crystal & space group & theory & result & lab value \\
\hline
double perovskite La2NiTiO6 & - & r²SCAN+U shifted to the HSE06 gap & refractive index at 589 nm (nearly perpendicular to the ab plane) 2.24; refractive index at 589 nm (along b) 2.24; refractive index at 589 nm (at 7° from a) 2.26 & - \\
α-Al2O3 & R-3c & r²SCAN shifted to the HSE06 gap & refractive index at 589 nm (across c) 1.72; refractive index at 589 nm (along c) 1.71 & refractive index 1.77 (corundum, at 589 nm, in the basal plane), refractive index 1.77 (sapphire, single crystal, at 500 nm, along c) \\
PbPt(SO4)2 & C2/m & r²SCAN shifted to the HSE06 gap & refractive index at 589 nm (nearly perpendicular to the bc plane) 1.76; refractive index at 589 nm (along b) 1.83; refractive index at 589 nm (at 6° from c) 1.87 & - \\
C10H10F3NO7 & P-1 & r²SCAN+rVV10 shifted to the HSE06 gap & refractive index at 589 nm (at 29° from b) 1.55; refractive index at 589 nm (at 7° from c) 1.60; refractive index at 589 nm (at 18° from a) 1.65 & - \\